Calculations on an In atom (bonded to 5 O; 3.51 Å from the defect) at an O vacancy holding one H (charge -1; as H on metal; the missing O was bonded to 2 In and 2 Ga; nearest metals Ga at 1.9 Å, In at 2.1 Å, In at 2.2 Å, Ga at 2.3 Å and Ga at 3.6 Å) in amorphous ternary oxide containing indium and gallium in a mole ratio of 1 to 1 with LAK on r²SCAN geometries (remark: such values missed their lab check, which had only other elements; a learned potential made the glass; metals trap two of the electrons, and in HSE06 such forms are almost never as stable as charge +1) yield a ¹¹⁵In NQCC (C_Q) of 304 MHz.
Calculations on an In atom (bonded to 5 O; 3.54 Å from the defect) at interstitial H (charge -1; as H on metal; nearest metals In at 1.9 Å, Zn at 2.0 Å, In at 2.2 Å, In at 3.0 Å and In at 3.4 Å) in amorphous ternary oxide containing indium and zinc in a mole ratio of 1 to 1 with HSE06 on r²SCAN geometries (remark: such values missed their lab check, which had only other elements; a learned potential made the glass; usually not the lowest form at this charge; includes a lasting rearrangement of the glass) yield a ¹¹⁵In NQCC (C_Q) of -322 MHz.
Calculations on an In atom (bonded to 5 O; 3.59 Å from the defect) at an O vacancy (charge 0; the missing O was bonded to 1 In, 1 Ga and 2 Zn; nearest metals In at 1.7 Å, Zn at 1.9 Å, Zn at 2.2 Å, Ga at 2.6 Å and In at 3.6 Å) in amorphous multicomponent oxide with In, Ga and Zn cations in a mole ratio of 3:2:1 with r2SCAN (remark: such values missed their lab check, which had only other elements; a learned potential made the glass; includes a lasting rearrangement of the glass) yield a ¹¹⁵In NQCC (C_Q) of -186 MHz and a quadrupolar asymmetry parameter ηQ of 0.65.
Calculations on an In atom (bonded to 5 O; 3.66 Å from the defect) at an O vacancy (charge +2; the missing O was bonded to 2 In and 1 Zn; nearest metals In at 2.3 Å, Zn at 2.6 Å, Zn at 2.8 Å, In at 2.9 Å and Zn at 3.2 Å) in amorphous multicomponent oxide with In, Ga and Zn cations in a mole ratio of 2:1:2 with LAK on r²SCAN geometries (remark: such values missed their lab check, which had only other elements; a learned potential made the glass) yield a ¹¹⁵In NQCC (C_Q) of 274 MHz.